Relaxed structures from a DFT study of the reaction C5H5* → C5H4* + H* (ligand's decomposition on a metal; following CpH → C5H5* + H) on bare Pt(111)

They can include metastable forms and reference structures, such as a clean host or a free molecule. Learned potentials proposed many of the starting structures, and made any amorphous part.

A slab (C5H5Pt64), relaxed in r2SCAN+rVV10 with the first 32 atoms held:
74
Lattice="11.1024 0 0 -5.5512 9.615 0 0 0 22.5" pbc="T T F"
Pt 0 1.603 6
Pt 2.776 1.603 6
Pt 5.551 1.603 6
Pt 8.327 1.603 6
Pt -1.388 4.006 6
Pt 1.388 4.006 6
Pt 4.163 4.006 6
Pt 6.939 4.006 6
Pt -2.776 6.41 6
Pt 0 6.41 6
Pt 2.776 6.41 6
Pt 5.551 6.41 6
Pt -4.163 8.814 6
Pt -1.388 8.814 6
Pt 1.388 8.814 6
Pt 4.163 8.814 6
Pt 1.388 0.801 8.266
Pt 4.163 0.801 8.266
Pt 6.939 0.801 8.266
Pt 9.715 0.801 8.266
Pt 0 3.205 8.266
Pt 2.776 3.205 8.266
Pt 5.551 3.205 8.266
Pt 8.327 3.205 8.266
Pt -1.388 5.609 8.266
Pt 1.388 5.609 8.266
Pt 4.163 5.609 8.266
Pt 6.939 5.609 8.266
Pt -2.776 8.012 8.266
Pt 0 8.012 8.266
Pt 2.776 8.012 8.266
Pt 5.551 8.012 8.266
Pt 0.007 0.004 10.497
Pt 2.781 0.004 10.506
Pt 5.561 -0.001 10.495
Pt 8.34 0.011 10.489
Pt 1.394 2.406 10.506
Pt 4.17 2.407 10.505
Pt 6.946 2.425 10.528
Pt -2.767 4.812 10.547
Pt 2.78 4.816 10.496
Pt 5.574 4.802 10.528
Pt 1.389 7.212 10.483
Pt 4.18 7.217 10.49
Pt -1.382 2.441 10.558
Pt -0.021 4.796 10.559
Pt -4.129 7.197 10.558
Pt -1.409 7.198 10.559
Pt 8.333 1.547 12.764
Pt 0.037 1.588 12.795
Pt 2.796 1.614 12.801
Pt 5.558 1.602 12.791
Pt 1.451 4.006 12.786
Pt 4.166 4.012 12.791
Pt 2.802 6.424 12.788
Pt 5.507 6.441 12.765
Pt 0.102 6.468 12.756
Pt 1.414 8.828 12.788
Pt 4.185 8.825 12.796
Pt -4.157 8.853 12.794
Pt -1.356 8.868 12.785
Pt 6.917 3.992 12.867
Pt -1.325 3.993 12.954
Pt -2.756 6.471 12.953
C 7.488 4.322 14.848
C 8.86 3.752 14.931
C 7.677 5.795 14.932
C -1.287 4.815 14.969
C -2.028 6.095 14.969
H 9.045 2.749 15.296
H 6.899 6.456 15.294
H -0.283 4.731 15.367
H -1.6 7.007 15.366
H 6.711 3.872 15.464

A slab (C5H5Pt64), relaxed in r2SCAN+rVV10 with the first 32 atoms held:
74
Lattice="11.1024 0 0 -5.5512 9.615 0 0 0 22.5" pbc="T T F"
Pt 0 1.603 6
Pt 2.776 1.603 6
Pt 5.551 1.603 6
Pt 8.327 1.603 6
Pt -1.388 4.006 6
Pt 1.388 4.006 6
Pt 4.163 4.006 6
Pt 6.939 4.006 6
Pt -2.776 6.41 6
Pt 0 6.41 6
Pt 2.776 6.41 6
Pt 5.551 6.41 6
Pt -4.163 8.814 6
Pt -1.388 8.814 6
Pt 1.388 8.814 6
Pt 4.163 8.814 6
Pt 1.388 0.801 8.266
Pt 4.163 0.801 8.266
Pt 6.939 0.801 8.266
Pt 9.715 0.801 8.266
Pt 0 3.205 8.266
Pt 2.776 3.205 8.266
Pt 5.551 3.205 8.266
Pt 8.327 3.205 8.266
Pt -1.388 5.609 8.266
Pt 1.388 5.609 8.266
Pt 4.163 5.609 8.266
Pt 6.939 5.609 8.266
Pt -2.776 8.012 8.266
Pt 0 8.012 8.266
Pt 2.776 8.012 8.266
Pt 5.551 8.012 8.266
Pt 1.388 2.397 10.506
Pt 4.162 2.397 10.506
Pt 2.775 4.799 10.498
Pt 8.327 4.797 10.547
Pt -4.148 7.194 10.528
Pt -1.403 7.194 10.528
Pt 1.385 7.194 10.489
Pt 4.166 7.194 10.489
Pt -2.776 9.608 10.505
Pt 0.005 9.606 10.495
Pt 2.775 9.613 10.484
Pt 5.546 9.606 10.495
Pt -1.389 2.427 10.558
Pt 6.939 2.428 10.559
Pt -0.03 4.784 10.558
Pt 5.58 4.784 10.557
Pt 0.031 1.547 12.784
Pt 5.519 1.547 12.785
Pt 8.326 1.486 12.756
Pt 2.775 1.578 12.802
Pt 1.419 3.981 12.795
Pt 4.131 3.98 12.794
Pt 0.049 6.432 12.764
Pt 2.775 6.385 12.796
Pt 5.501 6.432 12.764
Pt -4.168 8.807 12.791
Pt -1.384 8.807 12.791
Pt 1.387 8.783 12.788
Pt 4.163 8.783 12.788
Pt -2.775 6.435 12.867
Pt -1.345 3.958 12.954
Pt 6.893 3.96 12.952
C -2.772 5.773 14.849
C -1.594 4.867 14.931
C 7.146 4.876 14.932
C 7.582 3.515 14.968
C 9.061 3.509 14.968
H -0.632 5.203 15.295
H 6.186 5.221 15.294
H -1.47 2.679 15.363
H 7.004 2.691 15.367
H -2.768 6.672 15.463

A slab (C5H5Pt64), relaxed in r2SCAN+rVV10 with the first 32 atoms held:
74
Lattice="11.1024 0 0 -5.5512 9.615 0 0 0 22.5" pbc="T T F"
Pt 0 1.602 6
Pt 2.776 1.602 6
Pt 5.551 1.602 6
Pt 8.327 1.602 6
Pt -1.388 4.006 6
Pt 1.388 4.006 6
Pt 4.163 4.006 6
Pt 6.939 4.006 6
Pt -2.776 6.41 6
Pt 0 6.41 6
Pt 2.776 6.41 6
Pt 5.551 6.41 6
Pt -4.163 8.814 6
Pt -1.388 8.814 6
Pt 1.388 8.814 6
Pt 4.163 8.814 6
Pt 1.388 0.801 8.266
Pt 4.163 0.801 8.266
Pt 6.939 0.801 8.266
Pt 9.715 0.801 8.266
Pt 0 3.205 8.266
Pt 2.776 3.205 8.266
Pt 5.551 3.205 8.266
Pt 8.327 3.205 8.266
Pt -1.388 5.609 8.266
Pt 1.388 5.609 8.266
Pt 4.163 5.609 8.266
Pt 6.939 5.609 8.266
Pt -2.776 8.012 8.266
Pt 0 8.012 8.266
Pt 2.776 8.012 8.266
Pt 5.551 8.012 8.266
Pt 2.769 0.003 10.497
Pt 5.539 0.011 10.489
Pt 8.317 -0.001 10.495
Pt 11.097 0.004 10.505
Pt 1.382 2.407 10.505
Pt 6.933 2.425 10.527
Pt 9.709 2.407 10.505
Pt -0.004 4.817 10.495
Pt 5.543 4.812 10.547
Pt 8.305 4.803 10.527
Pt -1.403 7.217 10.489
Pt 1.387 7.212 10.483
Pt 4.159 2.441 10.557
Pt 2.797 4.796 10.559
Pt 4.184 7.198 10.559
Pt 6.904 7.197 10.558
Pt 5.547 1.548 12.763
Pt -0.02 1.614 12.801
Pt 2.739 1.588 12.793
Pt 8.321 1.602 12.79
Pt -1.389 4.013 12.79
Pt 1.325 4.006 12.785
Pt -2.73 6.442 12.764
Pt -0.025 6.425 12.788
Pt 2.676 6.468 12.756
Pt -1.408 8.826 12.795
Pt 1.364 8.829 12.787
Pt -4.168 8.854 12.794
Pt 4.133 8.868 12.785
Pt 6.964 3.993 12.866
Pt 4.101 3.991 12.952
Pt 5.534 6.471 12.952
C 6.391 4.323 14.847
C 5.02 3.75 14.93
C 6.2 5.796 14.931
C 4.063 4.811 14.967
C 4.801 6.093 14.968
H 4.837 2.747 15.293
H 6.975 6.458 15.295
H 3.06 4.726 15.366
H 4.372 7.003 15.366
H 7.169 3.874 15.462

A slab (C5H5Pt64), relaxed in r2SCAN+rVV10 with the first 32 atoms held:
74
Lattice="11.1024 0 0 -5.5512 9.615 0 0 0 22.5" pbc="T T F"
Pt 0 1.603 6
Pt 2.776 1.603 6
Pt 5.551 1.603 6
Pt 8.327 1.603 6
Pt -1.388 4.006 6
Pt 1.388 4.006 6
Pt 4.163 4.006 6
Pt 6.939 4.006 6
Pt -2.776 6.41 6
Pt 0 6.41 6
Pt 2.776 6.41 6
Pt 5.551 6.41 6
Pt -4.163 8.814 6
Pt -1.388 8.814 6
Pt 1.388 8.814 6
Pt 4.163 8.814 6
Pt 1.388 0.801 8.266
Pt 4.163 0.801 8.266
Pt 6.939 0.801 8.266
Pt 9.715 0.801 8.266
Pt 0 3.205 8.266
Pt 2.776 3.205 8.266
Pt 5.551 3.205 8.266
Pt 8.327 3.205 8.266
Pt -1.388 5.609 8.266
Pt 1.388 5.609 8.266
Pt 4.163 5.609 8.266
Pt 6.939 5.609 8.266
Pt -2.776 8.012 8.266
Pt 0 8.012 8.266
Pt 2.776 8.012 8.266
Pt 5.551 8.012 8.266
Pt 1.405 2.398 10.502
Pt 4.171 2.397 10.5
Pt 6.952 2.396 10.525
Pt -2.75 4.785 10.548
Pt 0.002 4.789 10.536
Pt 2.788 4.827 10.486
Pt 5.569 4.799 10.504
Pt -4.126 7.177 10.547
Pt 1.401 7.231 10.489
Pt 4.175 7.233 10.493
Pt -5.533 9.599 10.498
Pt -2.766 9.595 10.509
Pt 0.003 9.594 10.504
Pt 8.344 0.062 10.569
Pt -1.38 2.414 10.571
Pt -1.404 7.175 10.558
Pt 0.088 1.53 12.765
Pt 2.815 1.56 12.796
Pt 5.534 1.563 12.779
Pt 1.508 3.996 12.784
Pt 4.152 3.999 12.777
Pt 6.848 3.988 12.786
Pt 2.812 6.433 12.792
Pt 5.531 6.423 12.775
Pt 0.089 6.453 12.762
Pt -4.131 8.768 12.803
Pt -1.372 8.775 12.801
Pt 1.418 8.831 12.804
Pt 4.184 8.833 12.802
Pt -1.168 3.982 12.906
Pt 8.305 1.669 13.003
Pt -2.792 6.301 12.985
C 7.389 3.999 14.773
C 8.26 2.769 14.858
C -2.837 5.226 14.852
C -1.467 3.283 14.963
C -1.463 4.707 14.958
H -0.636 2.674 15.296
H -0.628 5.311 15.291
H 6.473 4.002 15.359
H 7.946 1.97 15.53
H -3.146 6.028 15.524

A slab (C5H5Pt64), relaxed in r2SCAN+rVV10 with the first 32 atoms held:
74
Lattice="11.1024 0 0 -5.5512 9.615 0 0 0 22.5" pbc="T T F"
Pt 0 1.603 6
Pt 2.776 1.603 6
Pt 5.551 1.603 6
Pt 8.327 1.603 6
Pt -1.388 4.006 6
Pt 1.388 4.006 6
Pt 4.163 4.006 6
Pt 6.939 4.006 6
Pt -2.776 6.41 6
Pt 0 6.41 6
Pt 2.776 6.41 6
Pt 5.551 6.41 6
Pt -4.163 8.814 6
Pt -1.388 8.814 6
Pt 1.388 8.814 6
Pt 4.163 8.814 6
Pt 1.388 0.801 8.266
Pt 4.163 0.801 8.266
Pt 6.939 0.801 8.266
Pt 9.715 0.801 8.266
Pt 0 3.205 8.266
Pt 2.776 3.205 8.266
Pt 5.551 3.205 8.266
Pt 8.327 3.205 8.266
Pt -1.388 5.609 8.266
Pt 1.388 5.609 8.266
Pt 4.163 5.609 8.266
Pt 6.939 5.609 8.266
Pt -2.776 8.012 8.266
Pt 0 8.012 8.266
Pt 2.776 8.012 8.266
Pt 5.551 8.012 8.266
Pt 8.34 0.021 10.542
Pt 1.388 2.403 10.504
Pt 4.159 2.409 10.497
Pt 6.941 2.412 10.541
Pt -0.02 4.79 10.531
Pt 2.787 4.806 10.496
Pt 8.32 4.796 10.544
Pt -1.385 7.209 10.496
Pt 1.397 7.206 10.489
Pt 4.172 7.202 10.514
Pt 6.928 7.21 10.517
Pt -2.787 9.607 10.513
Pt 0.003 9.612 10.497
Pt 5.548 9.609 10.524
Pt 9.707 2.406 10.552
Pt 5.591 4.794 10.579
Pt 0.033 1.605 12.788
Pt 2.778 1.599 12.8
Pt 5.505 1.58 12.757
Pt 1.42 4.007 12.796
Pt 4.129 4.003 12.808
Pt -2.76 6.437 12.752
Pt 0.018 6.437 12.786
Pt 2.753 6.394 12.795
Pt 5.528 6.388 12.849
Pt -4.124 8.834 12.844
Pt -1.389 8.815 12.794
Pt 1.367 8.78 12.785
Pt 4.133 8.801 12.838
Pt 8.315 1.515 12.862
Pt -1.297 4.054 12.858
Pt 6.859 4.036 12.961
H 5.549 8.018 13.72
C 7.978 3.369 14.438
C 8.023 1.99 14.925
C -1.888 4.018 14.897
H 7.122 1.446 15.189
H -1.884 5.066 15.182
C 9.256 1.851 15.698
C -1.156 3.024 15.681
H 9.554 0.938 16.193
H -0.208 3.219 16.163

A slab (C5H5Pt64), relaxed in r2SCAN+rVV10 with the first 32 atoms held:
74
Lattice="11.1024 0 0 -5.5512 9.615 0 0 0 22.5" pbc="T T F"
Pt 0 1.603 6
Pt 2.776 1.603 6
Pt 5.551 1.603 6
Pt 8.327 1.603 6
Pt -1.388 4.006 6
Pt 1.388 4.006 6
Pt 4.163 4.006 6
Pt 6.939 4.006 6
Pt -2.776 6.41 6
Pt 0 6.41 6
Pt 2.776 6.41 6
Pt 5.551 6.41 6
Pt -4.163 8.814 6
Pt -1.388 8.814 6
Pt 1.388 8.814 6
Pt 4.163 8.814 6
Pt 1.388 0.801 8.266
Pt 4.163 0.801 8.266
Pt 6.939 0.801 8.266
Pt 9.715 0.801 8.266
Pt 0 3.205 8.266
Pt 2.776 3.205 8.266
Pt 5.551 3.205 8.266
Pt 8.327 3.205 8.266
Pt -1.388 5.609 8.266
Pt 1.388 5.609 8.266
Pt 4.163 5.609 8.266
Pt 6.939 5.609 8.266
Pt -2.776 8.012 8.266
Pt 0 8.012 8.266
Pt 2.776 8.012 8.266
Pt 5.551 8.012 8.266
Pt 5.557 0 10.497
Pt 8.335 0.023 10.53
Pt 1.39 2.406 10.505
Pt 4.165 2.418 10.497
Pt 6.94 2.424 10.541
Pt -0.019 4.794 10.53
Pt 2.791 4.807 10.5
Pt 8.322 4.801 10.547
Pt -1.386 7.209 10.496
Pt 1.407 7.206 10.49
Pt 4.184 7.189 10.522
Pt 6.921 7.203 10.525
Pt -2.776 9.611 10.504
Pt 5.551 9.612 10.507
Pt 9.708 2.408 10.55
Pt 5.594 4.807 10.603
Pt 0.036 1.584 12.787
Pt 2.781 1.601 12.793
Pt 5.514 1.583 12.755
Pt 1.423 4.014 12.79
Pt 4.136 4.004 12.809
Pt 0.027 6.439 12.781
Pt 2.776 6.411 12.799
Pt -2.763 6.462 12.756
Pt -4.147 8.825 12.797
Pt -1.384 8.82 12.793
Pt 1.378 8.784 12.783
Pt 4.172 8.789 12.788
Pt 8.329 1.513 12.852
Pt -1.297 4.057 12.854
Pt 6.865 4.047 12.957
Pt 5.543 6.436 12.957
C 7.993 3.391 14.434
H 5.502 6.552 14.494
C 8.044 2.004 14.906
C -1.88 4.038 14.901
H 7.142 1.465 15.178
H -1.868 5.088 15.18
C 9.277 1.863 15.68
C -1.144 3.041 15.678
H 9.579 0.946 16.165
H -0.196 3.235 16.161

A slab (C5H5Pt64), relaxed in r2SCAN+rVV10 with the first 32 atoms held:
74
Lattice="11.1024 0 0 -5.5512 9.615 0 0 0 22.5" pbc="T T F"
Pt 0 1.603 6
Pt 2.776 1.603 6
Pt 5.551 1.603 6
Pt 8.327 1.603 6
Pt -1.388 4.006 6
Pt 1.388 4.006 6
Pt 4.163 4.006 6
Pt 6.939 4.006 6
Pt -2.776 6.41 6
Pt 0 6.41 6
Pt 2.776 6.41 6
Pt 5.551 6.41 6
Pt -4.163 8.814 6
Pt -1.388 8.814 6
Pt 1.388 8.814 6
Pt 4.163 8.814 6
Pt 1.388 0.801 8.266
Pt 4.163 0.801 8.266
Pt 6.939 0.801 8.266
Pt 9.715 0.801 8.266
Pt 0 3.205 8.266
Pt 2.776 3.205 8.266
Pt 5.551 3.205 8.266
Pt 8.327 3.205 8.266
Pt -1.388 5.609 8.266
Pt 1.388 5.609 8.266
Pt 4.163 5.609 8.266
Pt 6.939 5.609 8.266
Pt -2.776 8.012 8.266
Pt 0 8.012 8.266
Pt 2.776 8.012 8.266
Pt 5.551 8.012 8.266
Pt 5.559 0.005 10.519
Pt 1.393 2.404 10.495
Pt 4.182 2.399 10.523
Pt 9.695 2.398 10.538
Pt -0.022 4.793 10.53
Pt 2.78 4.814 10.49
Pt 5.576 4.796 10.532
Pt 8.328 4.792 10.548
Pt -1.384 7.21 10.503
Pt 1.393 7.226 10.497
Pt 4.157 7.221 10.498
Pt 6.938 7.206 10.505
Pt -2.773 9.613 10.505
Pt 5.546 9.606 10.496
Pt 8.325 0.049 10.586
Pt 6.934 2.395 10.577
Pt 0.037 1.565 12.751
Pt 2.766 1.595 12.786
Pt -1.293 4.037 12.848
Pt 1.431 4.006 12.781
Pt 4.13 4.011 12.784
Pt -2.774 6.44 12.788
Pt 0.024 6.422 12.79
Pt 2.778 6.409 12.798
Pt 5.53 6.428 12.791
Pt -4.162 8.809 12.794
Pt -1.395 8.792 12.792
Pt 1.386 8.774 12.811
Pt 4.176 8.782 12.81
Pt 5.508 1.556 12.883
Pt 6.859 4.064 12.856
Pt 8.338 1.523 12.985
H 5.361 1.364 14.41
C 8.411 2.854 14.445
C -1.499 3.551 14.921
C 7.257 3.652 14.893
H -0.582 3.027 15.17
H 6.346 3.165 15.226
C 7.794 4.789 15.641
C -1.949 4.722 15.667
H -1.279 5.423 16.146
H 7.179 5.547 16.105

A slab (C5H5Pt64), relaxed in r2SCAN+rVV10 with the first 32 atoms held:
74
Lattice="11.1024 0 0 -5.5512 9.615 0 0 0 22.5" pbc="T T F"
Pt 0 1.602 6
Pt 2.776 1.602 6
Pt 5.551 1.602 6
Pt 8.327 1.602 6
Pt -1.388 4.006 6
Pt 1.388 4.006 6
Pt 4.163 4.006 6
Pt 6.939 4.006 6
Pt -2.776 6.41 6
Pt 0 6.41 6
Pt 2.776 6.41 6
Pt 5.551 6.41 6
Pt -4.163 8.814 6
Pt -1.388 8.814 6
Pt 1.388 8.814 6
Pt 4.163 8.814 6
Pt 1.388 0.801 8.266
Pt 4.163 0.801 8.266
Pt 6.939 0.801 8.266
Pt 9.715 0.801 8.266
Pt 0 3.205 8.266
Pt 2.776 3.205 8.266
Pt 5.551 3.205 8.266
Pt 8.327 3.205 8.266
Pt -1.388 5.609 8.266
Pt 1.388 5.609 8.266
Pt 4.163 5.609 8.266
Pt 6.939 5.609 8.266
Pt -2.776 8.012 8.266
Pt 0 8.012 8.266
Pt 2.776 8.012 8.266
Pt 5.551 8.012 8.266
Pt 1.418 2.388 10.495
Pt 4.196 2.378 10.521
Pt 6.947 2.374 10.55
Pt -2.741 4.784 10.535
Pt 0.006 4.779 10.537
Pt 2.795 4.816 10.482
Pt 5.57 4.795 10.489
Pt -4.114 7.173 10.547
Pt 1.409 7.231 10.489
Pt 4.181 7.224 10.493
Pt -5.528 9.589 10.491
Pt -2.756 9.59 10.508
Pt 0.019 9.603 10.532
Pt 8.354 0.055 10.601
Pt -1.385 2.406 10.567
Pt -1.389 7.179 10.556
Pt 0.098 1.507 12.745
Pt 6.862 4.011 12.728
Pt 2.823 1.545 12.792
Pt 1.539 3.972 12.779
Pt 4.176 3.983 12.772
Pt 0.114 6.438 12.765
Pt 2.833 6.397 12.798
Pt 5.556 6.402 12.777
Pt -4.112 8.757 12.807
Pt -1.355 8.756 12.802
Pt 1.438 8.772 12.824
Pt 4.226 8.766 12.818
Pt 5.553 1.545 12.916
Pt -1.15 3.998 12.886
Pt 8.351 1.516 13.027
Pt -2.761 6.32 12.997
C 8.55 2.889 14.442
H 5.457 1.48 14.456
C 7.548 3.976 14.653
C -1.275 3.384 14.927
C -2.771 5.251 14.871
C -1.379 4.804 15.038
H -0.424 2.782 15.218
H 6.701 3.773 15.307
H -0.584 5.446 15.396
H -3.157 5.997 15.563
